r2SCAN with HSE06 band edges run on wurtz-stannite AgCd₂GaS₄, vacant Ga site (remark: further charges may be stable) finished: unpaired electron count at charge +3 = 0.00, unpaired electron count at charge +2 = 1, unpaired electron count at charge +1 = 0.00, unpaired electron count at charge -1 = 0.00, unpaired electron count at charge -2 = 1, unpaired electron count at charge -3 = 0.00
r2SCAN meta-GGA run on MgZnO2 [R-3m], self-trapped hole finished: self-trapping energy EST = 0.42 eV, level position above the VBM = 1.28 eV, lattice deformation energy = 0.86 eV